First-principles data

crystal, symmetry, case, functional, remark, result
ordered Sr₂AsCl₀.₅Br₀.₅, P-1, -, DFT-HSE06, -, configurational energy relative to the ordered P2/m structure containing 46% unlike pairs 36.23 meV per atom
InGa₆As₅P₂, Imm2, -, DFT-PBEsol, -, formation energy -0.3 eV atom⁻¹
ordered Sn₁.₅SiGe₀.₅N₄, Cm, under 10 GPa, DFT-r2SCAN, -, min. optical phonon freq. at Γ (imag. as negative) 109.4 cm^-1; mean high-frequency relative permittivity 6.078; long-wavelength index of refraction (isotropic average) 2.465
Zn₂Si₂P₃Bi, C2, -, PBEsol+D3, -, harmonic mean of the directional hole effective masses 0.199 m_0
In₆Al₂N₃As₅, R3m, -, PET-OMat-S (machine-learned potential), -, volume per atom 23 Å³/atom
O3-NaScO₂, -, +2.25% [0001]/[1-100] shear strain, DFT-HSE06, -, computed bandgap 5.8 eV
ordered Hg₀.₂₅Cd₀.₇₅S₀.₂₅Te₀.₇₅, R3m, -, MACE-MPA-0 (machine-learned potential), -, C44 10.53 GPa; Poisson's ratio (Hill) 0.339; aggregate compressional wave velocity VP 3.022 km/s; vt (polycrystal) 1.491 km/s; ΘD (elastic) 153.6 K
6R-tantalum(IV) selenide, -, -, r2SCAN-L, -, density of electronic states g(E) within roughly 0.2 eV on either side of the Fermi level 0.640 states/eV per atom
ordered TaW₀.₅Mo₀.₅Co₄, P3m1, -, BEEF-vdW, doubtful, volume per atom 13 Å³/atom
CoNiInSb, Pmma, (100)-plane biaxial strain: -1.5%, PBEsol+DMFT, -, maximum dynamically screened moment of a d shell in the paramagnetic state 0.434 Bohr magnetons; largest unscreened (instantaneous) d-shell local moment 1.420 Bohr magnetons; quasiparticle mass enhancement 1.668
Sc3Rh4Zn, R-3m, -, PET-OMat-S (machine-learned potential), without LO-TO splitting, top zone-centre optical mode 266 cm^-1
In₂Sn₅, R-3m, -, DFT-PBEsol, -, formation energy 0.0 eV atom⁻¹
AgBSe₂, I-42d, -, PET-OMat-S (machine-learned potential), -, formation energy -0.1 eV atom⁻¹
K₉NTe₃, Pm-3m, -, PBE0-1/3, -, computed bandgap 1.9 eV
MgTa3Fe8, R3m, -, MACE-MPA-0 (machine-learned potential), -, C44 61.30 GPa; Poisson's ratio (Hill) 0.334; aggregate compressional wave velocity VP 5.084 km/s; vt (polycrystal) 2.538 km/s; ΘD (elastic) 358.2 K
ordered Sn₀.₅Si₂.₅N₄, Pm, -, GW (G₀W₀@r2SCAN), -, strong-absorption onset (α = 10 μm⁻¹) 6.163 eV; reflectance R at λ = 589 nm 10.68 %; index of refraction at 589 nm 1.971; extinction coefficient κ (λ = 589 nm) 0.000; index of refraction at 193 nm 2.365; extinction coefficient κ (λ = 193 nm) 0.205